Calculated properties

slab model of the orthorhombic Pbcn ZrO2 (110) surface (free-standing, 4 cation layers), 3 adsorbed H2O per face per 39 Å² surface unit cell, indices based on a 5.0 × 5.6 × 5.2 Å unit cell / LDA on r2SCAN+rVV10 geometries (remark: not checked against measurements) / energy of the uncleaved crystal above the bulk monoclinic phase (space group P21/c): 198.1 meV per cation
unsupported (011) nanosheet comprising 4 cationic layers of orthorhombic Pca21-HfO2, polar axis [001], (1×2) surface cell of 74 Å², 1 O²⁻ per cell transferred from the P− to the P+ surface, signs refer to the as-cut polarization / r2SCAN on r2SCAN+rVV10 geometries (remark: not checked against measurements) / energy of the uncleaved crystal above the bulk monoclinic phase (space group P21/c): 61.7 meV per cation
unsupported (011) nanosheet comprising 8 cationic layers of orthorhombic Pca21-Hf0.5Zr0.5O2, polar axis [001], Hf planes alternating with Zr planes, O → 2 F substitution at a coverage of 3 per 37 Å² on each surface / LDA on r2SCAN+rVV10 geometries (remark: not checked against measurements) / energy of the uncleaved crystal above the bulk monoclinic phase (space group P21/c): 43.3 meV per cation / electron potential energy in vacuum outside the positive polar surface minus that outside the negative one: -1.09 eV